r2SCAN+rVV10 predicts that pyridine on clean W(110) (adsorbed as the whole molecule, 0.88 per square nanometre) has a shortest C-W bond length between adsorbate and surface of 2.19 Å, a shortest H-W bond length between adsorbate and surface of 2.22 Å, a shortest N-W bond length between adsorbate and surface of 2.08 Å, a largest C-N bond length change, adsorbed minus free molecule of 0.081 Å, a maximum change in C–C bond length upon adsorption of 0.071 Å and a largest C-H bond length change, adsorbed minus free molecule of 0.031 Å.